Calculated properties

crystal; theory; remark; formation energy [eV per atom]; measured
cubic PbTiO3; DFT (PBEsol); doubtful: it includes the strain energy of another functional's geometry; -2.34; PbTiO3 (macedonite, P4mm): formation enthalpy -2.4847 eV/atom (298.15 K)